## O vacancy with added NH near the interface of amorphous Al2O3 on amorphous InGaZnO4, 0.6 Å into the amorphous Al2O3 from interface 1
r2SCAN meta-GGA results
remark: one site in one model; a lower structure may be missing; the passivant doesn't stay bonded at the defect; not checked against measurements
passivation reaction energy (negative if exothermic) exchanging atoms with N2 molecules and H2 molecules, Fermi level at mid-gap of amorphous InGaZnO4: 1.75 eV
energy of the passivation reaction with NH3 that releases H2 (negative = exothermic), EF at midgap of amorphous InGaZnO4: 2.74 eV

## O vacancy with added NH near the interface of amorphous HfO2 on amorphous In2O3, 1.0 Å into the amorphous HfO2 from interface 1
HISS results
remark: one site in one model; a lower structure may be missing; the passivant doesn't stay bonded at the defect; its depth differs with its charge; not checked against measurements
passivation reaction energy (negative if exothermic) exchanging atoms with N2 molecules and H2 molecules, Fermi level at mid-gap of amorphous In2O3: 0.02 eV
energy of the passivation reaction with NH3 that releases H2 (negative = exothermic), EF at midgap of amorphous In2O3: 1.24 eV

## Si dangling bond (backed by two Ge and one O) with added NH2 near the interface of HfO2/SiO2 on Si0.75Ge0.25(001) strained to Si, 0.4 Å into the Si0.75Ge0.25 from interface 4, the lower (001) face of Si0.75Ge0.25 against SiO2
HISS results
remark: one site in one model; the site was built around H, so may be tight; a lower structure may be missing; not checked against measurements
passivation reaction energy (negative if exothermic) exchanging atoms with N2 molecules and H2 molecules (Fermi level at mid-gap of Si0.75Ge0.25): -3.03 eV
passivation reaction energy (negative if exothermic) from NH3, releasing 1/2 H2 (Fermi level at mid-gap of Si0.75Ge0.25): -1.80 eV

## V_O–NH complex near the a-SiO2/a-InGaZnO4 interface (model 2), 0.5 Å into the amorphous InGaZnO4 from interface 2
r2SCAN meta-GGA results
remark: one site in one model; the defect moves or rebonds away from this site; a lower structure may be missing; not checked against measurements
passivation reaction energy (negative if exothermic) exchanging atoms with N2 molecules and H2 molecules, Fermi level at mid-gap of amorphous InGaZnO4: 0.61 eV
energy of the passivation reaction with NH3 that releases H2 (negative = exothermic), EF at midgap of amorphous InGaZnO4: 1.60 eV